1. rhombohedral InAlO3 in No. 155, R32 atomic arrangement with 88% mixed pairs: DFT-PBE energy difference ΔE with respect to the R32 arrangement having 75% dissimilar-atom pairs 23.37 meV/atom
2. rhombohedral GaAlO3 in No. 148, R-3 atomic arrangement with 62% mixed pairs: DFT-PBEsol energy difference ΔE with respect to the R32 arrangement having 75% dissimilar-atom pairs 5.194 meV/atom